Computed values

Formula; Symmetry; Case; Functional; Remark; Result
WO₃(112̄0) surface; P6₃cm; on: cation; r2SCAN+U; -; "adsorption energy of H2O on a metal or metalloid ion -1.14 eV; adsorption energy of NH3 on a metal or metalloid ion -1.52 eV; adsorption energy of H2O on a metal or metalloid ion less that of NH3 0.37 eV"
CuNbO₃(001) surface; C2/m; on: cation; r2SCAN; with the H2O split; "adsorption energy of H2O on a metal or metalloid ion -1.35 eV; adsorption energy of CO on a metal or metalloid ion less that of H2O -0.15 eV"